First-principles data

Crystal	Symmetry	Case	Theory	Result
(100) CaAu₂GaGe surface	P4/nmm	slab thickness = 6.4 Å	DFT (PBEsol)	computed band gap 0.0 eV
(100) VNi₃ surface	Pmmn	slab thickness = 4.0 Å	HSE12s	work function 5.0 eV